Calculated properties

Crystal	Case	Method	Remark	Threshold defect concentration (lowering the lattice thermal conductivity at 300 K by 10%) [cm⁻³]	Threshold defect concentration (lowering the lattice thermal conductivity at 300 K by 50%) [cm⁻³]
3C-SiC	Pb on the Si site, neutral charge state	PBEsol (partly with r²SCAN force constants) + T-matrix and Boltzmann transport	the same calculation in r2SCAN missed its lab check; from a small supercell, whose images affect the defect strongly	1.7e+18	3.9e+19